DFT results

formula  space group  lab value  functional  ΔHf [eV/atom]
BiGeS4  C2/c  -  r2SCAN+rVV10  -0.32
trigonal Ti3Ta2N4  P-3m1, no. 164  -  r²SCAN  -1.61
tetragonal Ta4B3  I41/amd, no. 141  -  r²SCAN  -0.76
calcium ferrite-type MgAl2O4  Pnma, no. 62  MgAl2O4 (cubic, Fd-3m): formation enthalpy = -2315 kJ/mol  r²SCAN  -3.16
LaCoNiIr3  P-6m2  -  r²SCAN  -0.38
orthorhombic TiAuP  Pnma, no. 62  -  r2SCAN+rVV10  -0.58
monoclinic Ti5Co2Pd13  C2/m, no. 12  -  r²SCAN  -0.56
monoclinic K12BiInSn4O18  Cm, no. 8  -  r2SCAN+rVV10  -1.74